Q: What does r²SCAN give for the Ta4PtC3(10-10) surface (space group No. 194)?
A: The E_vac − E_F is 3.94 eV.